Formula  Symmetry  Case  Functional  Calculated smallest direct gap [eV]
La2ScAlO6  R-3  (11-20) slab, 11.1 Å film  DFT-r2SCAN  4.369